First-principles data

Q: What does r²SCAN give for Re on W's site in 2H-WSe2 [P63/mmc] (2H polytype, at the measured lattice, charge -1, atom: Re with 6 Se at 2.46 to 2.55 Å and 2 W at 3.01 to 3.02 Å, part of the defect)?
A: The ground-state partial charge on rhenium from Bader analysis is 0.56 e.

Q: What does r²SCAN give for migration of the rhenium interstitial in titanium diboride [P6/mmm]?
A: The net Bader charge of the Re atom in the transition state is -0.26 e, the local magnetic moment on Re in the transition state is 0 μ_B, the defect relaxation volume in the saddle-point configuration is 25.3 Å³, the minimum Re-Ti distance at the transition state is 2.00 Å and the minimum Re-B distance at the transition state is 2.10 Å.

Task: estimate the r²SCAN result for N on S's site next to Re on Mo's site in 2H-MoS2 [P63/mmc] (2H polytype, at the measured lattice, charge 0, atom: Re with 1 N at 2.02 Å and 5 S at 2.39 to 2.40 Å, part of the defect).
Answer: ground-state partial charge on rhenium from Bader analysis 1.13 e

Task: estimate the r²SCAN result for Re migration by the vacancy mechanism in Al3Sc [Pm-3m] (on Al's site, paired with a vacancy of Al).
Answer: net atomic charge of Re from Bader analysis, lowest-energy state -3.41 e, magnetic moment of Re in the lowest-energy state 0 μ_B, ground-state relaxation volume -2.5 Å³, minimum Re-Al distance in the ground state 2.75 Å and minimum Re-Sc distance in the ground state 2.86 Å

Q: What does r²SCAN give for zirconium-site rhenium (ReZr) in zirconium(IV) carbide [Fm-3m]?
A: The Bader charge on Re is 1.34 e, the local magnetic moment on Re is 0 μ_B, the trace of the relaxation volume tensor is -7.6 Å³ and the d_min(Re-C) is 2.10 Å.